First-principles data

At the r2SCAN+rVV10 level, defective SrHfO3 in the perovskite structure with 1 O vacancy and 2 Hf-site Er per 8 f.u. (lowest-energy ordering sampled, stress-free Pm structure, pseudocubic axes labeled so that a ≤ b ≤ c) (remark: not checked against measurements; includes local shifts around the defects) shows a polar displacement parallel to a averaged over hafnium sites of 0.000 Å, an average polar displacement of Hf along b of 0.024 Å, a mean polar off-centring of hafnium along the c axis of 0.027 Å and an ionic polarisation using formal charges of 3.0 μC/cm². According to GGA-PBEsol, defective SrHfO3 in the perovskite structure with 1 O vacancy and 2 Hf-site In per 8 f.u. (lowest-energy ordering sampled, stress-free Pm structure, pseudocubic axes labeled so that a ≤ b ≤ c) (remark: not checked against measurements; includes local shifts around the defects) has a polar displacement parallel to a averaged over hafnium sites of 0.000 Å, an average polar displacement of Hf along b of 0.022 Å, a mean polar off-centring of hafnium along the c axis of 0.026 Å and an ionic polarisation using formal charges of 3.0 μC/cm².